tetragonal Sc₅Ga₂Sn (space group I4/mcm, #140) by r²SCAN → partial DOS of Sc 3d states at EF per eV and Sc atom 0.87, partial DOS of Ga 4s states at EF per eV and Ga atom 0.014, partial DOS of Ga 4p states at EF per eV and Ga atom 0.18, partial DOS of Sn 5s states at EF per eV and Sn atom 0.003, partial DOS of Sn 5p states at EF per eV and Sn atom 0.046
C12H32CuLi2O18 (space group P1) by r2SCAN+rVV10 → per-atom electron population of the occupied O(2p) states 4.8, DOS-weighted average of E − E_VBM over occupied O 2p states -4.80 eV
orthorhombic AlOCl (aluminium oxychloride) (space group Pmmn, #59) by r2SCAN+rVV10 → second-order elastic constant C44 13.6 GPa, second-order elastic constant C55 15.3 GPa, second-order elastic constant C66 103 GPa
monoclinic CaSnV₂O₈ (space group C2/m, #12) by r2SCAN shifted to the HSE06 gap → b-axis refractive index at 589 nm 1.95, refractive index at 589 nm in a direction 10° from the a axis 1.95, n(589 nm) at 10° from c 2.04
La6Ti3O5Se9 (space group C2/m) by HSE → computed minimum direct band gap 0.90 eV
triclinic C₂₄H₃₂Cl₂N₈O₂Pt (space group P1̄, #2) by r2SCAN+rVV10 → m*_DOS (electrons) 3.5 m0, 300 K effective density of conduction-band states NC 1.7e+20 per cm³, energy separation between the two lowest conduction bands 0.28 eV, hole effective mass mp* 16 m0, hole density-of-states effective mass 8.3 m0, effective density of states in the valence band at 300 K 6e+20 per cm³
monoclinic AgPtF₅ (space group C2/c, #15) by r²SCAN → energy separation between the two highest valence bands 0.00 eV
AuSb (space group Cmcm) by r2SCAN+rVV10 → plasma frequency ωp 6.72 eV, Fermi-surface rms average of vF 9.96 ×10⁵ m/s, resistivity–mean free path product (ρλ) 11.5 ×10⁻¹⁶ Ω m², min. plasma freq. 4.26 eV, maximum plasma frequency 8.45 eV, ρ × λ (best axis) 8.08 ×10⁻¹⁶ Ω m²
Sr3In2Ge (space group Cmcm) by r²SCAN → magnitude of CQ(Ge) 32.0 MHz, max. NQR freq. (Ge) 5.25 MHz
La4SbTe7 (space group P-4m2) by r2SCAN+rVV10 (remark: metallic, and in good metals electrons carry most of the heat) → B/G ratio 1.92, vl 3.83 km/s, shear sound velocity 2.13 km/s, Debye velocity 2.37 km/s, Debye temperature 223 K, minimum lattice thermal conductivity κ_min 0.45 W m-1 K-1
C8H12Cl4N4S2Zn (space group P-1) by r2SCAN+rVV10 → conduction-band effective mass 2.30 m0
monoclinic Ti₂TeSe₃ (space group Pm, #6) by r2SCAN+rVV10 → Te-site Vzz -15.7 ×10²¹ V/m², EFG asymmetry parameter η at the Te site 0.94
monoclinic VBrF (space group C2/m, #12) by r2SCAN+U+rVV10 → ΔEf -2.02 eV/atom
tetragonal Tl₄Cd₃F₁₀ (space group I4/mmm, #139) by r²SCAN → per-atom electron population of the occupied Tl(6s) states 1.9, DOS-weighted average of E − E_VBM over occupied Tl 6s states -2.18 eV, per-atom electron population of the occupied Tl(6p) states 0.4, DOS-weighted average of E − E_VBM over occupied Tl 6p states -2.57 eV, per-atom electron population of the occupied Cd(4d) states 9.9, DOS-weighted average of E − E_VBM over occupied Cd 4d states -5.34 eV
monoclinic C₄H₅LiO₂ (space group C2/c, #15) by HSE → computed minimum direct band gap 5.19 eV, computed Eg (with SOC) 5.02 eV
monoclinic Tl₂AgNp₃S₈ (space group Cm, #8) by r2SCAN+rVV10 → mean Bader atomic volume of thallium 32.0 Å³, mean Bader atomic volume of silver 18.9 Å³, mean Bader atomic volume of neptunium 18.9 Å³, mean Bader atomic volume of sulfur 30.2 Å³
monoclinic Ta₂WS₆ (space group C2/m, #12) by r2SCAN+rVV10 → imaginary part of the dielectric constant due to interband transitions at 3 eV 4.4, imaginary part of the dielectric constant due to interband transitions at 5 eV 8.1
CeHoH2I4 (space group P-6m2) by r2SCAN+rVV10 → m*_DOS (electrons) 16 m0, 300 K effective density of conduction-band states NC 1.6e+21 per cm³, energy separation to the next conduction band of the same spin 0.08 eV, energy of the opposite-spin conduction band minimum above the CBM 0.66 eV, hole effective mass mp* 21 m0, hole density-of-states effective mass 9.9 m0
monoclinic C₁₉H₁₇BrO₂ (space group P2₁, #4) by r2SCAN+rVV10 → mean Bader atomic volume of carbon 10.3 Å³, mean Bader atomic volume of hydrogen 6.7 Å³, mean Bader atomic volume of oxygen 16.4 Å³, mean Bader atomic volume of bromine 37.0 Å³
orthorhombic ScHfZn₆ (space group Amm2, #38) by r²SCAN → unscreened Drude plasma frequency ħω_p 4.54 eV, smallest eigenvalue of the unscreened plasma frequency tensor 3.67 eV, ħω of the lowest plasmon 14.08 eV, LSPR quality factor −ε′/ε″ (λ = 633 nm) 0.29, αs (opaque sample) 40 %, luminous transmittance of a 10 nm thick film 28 %
triclinic NiMn₂O₄ (nickel manganite) (space group P1, #1) by r2SCAN+U → NN Mn–O separation 1.88 Å, NN Ni–O separation 1.97 Å
triclinic C₅H₈ClN₅O₆ (space group P1̄, #2) by r2SCAN+rVV10 → average partial charge on carbon by Bader partitioning 1.24 e, average partial charge on hydrogen by Bader partitioning 0.48 e, average partial charge on oxygen by Bader partitioning -1.12 e, average partial charge on nitrogen by Bader partitioning -1.33 e, average partial charge on chlorine by Bader partitioning 3.32 e
monoclinic KMoO₃F (space group P2₁/m, #11) by r²SCAN → volume per atom 15.9 Å³/atom
hexagonal Sc₆ZnSb₂ (space group P6̄2m, #189) by r²SCAN → antimony site moment -0.04 μB
cubic Eu₂GdUO₆ (space group Fm3̄m, #225) by r2SCAN+U → volume per atom 16.5 Å³/atom
ScTi2Pd9 (space group P4/mmm) by r²SCAN → Sc-site Vzz 0.31 ×10²¹ V/m², EFG asymmetry parameter η at the Sc site 0.00, magnitude of CQ(Sc) 1.63 MHz, max. NQR freq. (Sc) 0.350 MHz, Ti-site Vzz -0.23 ×10²¹ V/m², EFG asymmetry parameter η at the Ti site 0.00
triclinic C₆H₉IS₃ (space group P1̄, #2) by r2SCAN+rVV10 → I-site Vzz -2.79 ×10²¹ V/m², EFG asymmetry parameter η at the I site 0.36, magnitude of CQ(I) 46.5 MHz, max. NQR freq. (I) 13.6 MHz
tetragonal Y₂Cu₂B₂CN (space group P4mm, #99) by r²SCAN → mean Bader atomic volume of yttrium 13.2 Å³, mean Bader atomic volume of copper 12.6 Å³, mean Bader atomic volume of boron 7.7 Å³, mean Bader atomic volume of carbon 16.4 Å³, mean Bader atomic volume of nitrogen 14.4 Å³
Y6SnAs3S2 (space group C2/m) by r²SCAN (remark: metallic, and in good metals electrons carry most of the heat) → B/G ratio 1.54, vl 5.23 km/s, shear sound velocity 3.08 km/s, Debye velocity 3.42 km/s, Debye temperature 350 K, minimum lattice thermal conductivity κ_min 0.75 W m-1 K-1
Dy5S7 (space group C2/m) by r²SCAN → DOS(EF) 0.11 per eV per atom
tetragonal Sc₅Co₄Al (space group P4/mmm, #123) by r²SCAN → logarithmic derivative of the magnetic moment with respect to volume 1.91, bulk modulus −V(∂P/∂V) 91.7 GPa
tetragonal ScSnMoO₆ (space group P4₂nm, #102) by HSE → computed minimum direct band gap 2.35 eV